DFT results

formula	system	theory	remark	overall reaction energy per atom removed [eV]
GaF3(01-12) at its fivefold site	reaction Ga* + 3 F* + Htfac(g) → Ga vacancy + GaF2(tfac)(g) + HF(g) (tfac = trifluoroacetylacetonate) at a top Ga atom (originally bonded to 5 F), in-plane supercell area: 2.01 nm2	r2SCAN+rVV10	this method missed its lab check on which materials etch	3.82